Crystal  Space group  System  observed  Functional  Remark  Result
trigonal ordered In0.75Ga0.25Se  P3m1, no. 156  -  -  PET-OMAD-S+D3(BJ) (machine-learned potential)  -  lowest q = 0 optical phonon frequency ν_opt (minus sign if imaginary) 14.71 1/cm
monoclinic Hg4Cd4S7Se  Pm, no. 6  -  -  SevenNet-0 (machine-learned potential)  -  lowest q = 0 optical phonon frequency ν_opt (minus sign if imaginary) 17.32 1/cm
cadmoselite (cadmium selenide)  -  +3% uniaxial strain along [0001]  -  MACE-MPA-0 (machine-learned potential)  -  lowest q = 0 optical phonon frequency ν_opt (minus sign if imaginary) 36.36 1/cm
monoclinic In5BN6  Cm, no. 8  -  -  GFN1-xTB (tight binding)  -  lowest q = 0 optical phonon frequency ν_opt (minus sign if imaginary) 79.10 1/cm
cubic TlBiRbCsCl6  F-43m, no. 216  -  -  rev-vdW-DF2  -  lowest q = 0 optical phonon frequency ν_opt (minus sign if imaginary) -54.00 1/cm
trigonal AlYN2  P3m1, no. 156  -  -  PBE  -  lowest q = 0 optical phonon frequency ν_opt (minus sign if imaginary) 59.22 1/cm; one-third of the trace of the high-frequency dielectric tensor 6.095; mean long-wavelength refractive index 2.469; optical anisotropy Δn (ne − no) -0.108
rhombohedral PbMgO3  R3c, no. 161  -  -  r2SCAN+rVV10  -  lowest q = 0 optical phonon frequency ν_opt (minus sign if imaginary) 134.1 1/cm
rhombohedral InSc3YN5  R3m, no. 160  -  -  r2SCAN  -  lowest q = 0 optical phonon frequency ν_opt (minus sign if imaginary) 90.94 1/cm; one-third of the trace of the high-frequency dielectric tensor 8.906; mean long-wavelength refractive index 2.984
SnWTe4  P2/m  -  -  PET-OMAD-S (machine-learned potential)  -  lowest q = 0 optical phonon frequency ν_opt (minus sign if imaginary) 45.26 1/cm
TaNb2CN2  P-6m2  -  -  MACE-MPA-0 (machine-learned potential)  -  lowest q = 0 optical phonon frequency ν_opt (minus sign if imaginary) 96.25 1/cm
orthorhombic ordered Ge0.5Si0.5O2  C2221, no. 20  +0.5% biaxial strain in the (010) plane  -  PBEsol  -  lowest q = 0 optical phonon frequency ν_opt (minus sign if imaginary) 57.48 1/cm
W3Tc  Pm-3n  -  -  MACE-MPA-0 (machine-learned potential)  -  lowest q = 0 optical phonon frequency ν_opt (minus sign if imaginary) 79.12 1/cm
cubic nickel disilicide  Fm-3m, no. 225  -0.75% uniaxial strain along [110]  -  PBE  -  lowest q = 0 optical phonon frequency ν_opt (minus sign if imaginary) 295.2 1/cm
cubic PdNa2I6  Fm-3m, no. 225  -  -  PBEsol  -  lowest q = 0 optical phonon frequency ν_opt (minus sign if imaginary) -62.31 1/cm
MgLiBi  F-43m  -  -  SevenNet-0 (machine-learned potential)  -  lowest q = 0 optical phonon frequency ν_opt (minus sign if imaginary) 103.4 1/cm
monoclinic Zn2Cd3S3Se2  Cm, no. 8  -  -  PBEsol  -  lowest q = 0 optical phonon frequency ν_opt (minus sign if imaginary) 40.21 1/cm
tetragonal Zn4RbAs3  P4/mmm, no. 123  -1.5% biaxial strain in the (001) plane  -  PET-OMat-S (machine-learned potential)  -  lowest q = 0 optical phonon frequency ν_opt (minus sign if imaginary) 41.45 1/cm
orthorhombic SnAsGe2  Pmm2, no. 25  -  -  PET-OMat-S (machine-learned potential)  -  lowest q = 0 optical phonon frequency ν_opt (minus sign if imaginary) 56.12 1/cm
rutile TiO2  P42/mnm  +2% uniaxial strain along [001]  unstrained TiO2 (rutile, P42/mnm): electronic permittivity 7.37 (weighted mean over directions), refractive index 2.7 (in air)  PBEsol  -  lowest q = 0 optical phonon frequency ν_opt (minus sign if imaginary) -72.74 1/cm; one-third of the trace of the high-frequency dielectric tensor 8.101; mean long-wavelength refractive index 2.846
tetragonal TaSbO5  I4mm, no. 107  -  -  PBEsol  -  lowest q = 0 optical phonon frequency ν_opt (minus sign if imaginary) -152.2 1/cm
orthorhombic Ni4CoMn3  Cmmm, no. 65  -  -  MACE-MPA-0 (machine-learned potential)  doubtful: it relaxed to a cell whose proportions differ from the given one's by over 8%  lowest q = 0 optical phonon frequency ν_opt (minus sign if imaginary) 114.1 1/cm
rhombohedral Pt3FeHf2  R-3m, no. 166  -  -  MACE-MPA-0 (machine-learned potential)  -  lowest q = 0 optical phonon frequency ν_opt (minus sign if imaginary) -43.40 1/cm
DyNbS4  I-4m2  -  -  MACE-MPA-0 (machine-learned potential)  -  lowest q = 0 optical phonon frequency ν_opt (minus sign if imaginary) -193.6 1/cm
tetragonal TiHfPb2O6  P4mm, no. 99  -  -  MACE-MPA-0 (machine-learned potential)  -  lowest q = 0 optical phonon frequency ν_opt (minus sign if imaginary) 18.28 1/cm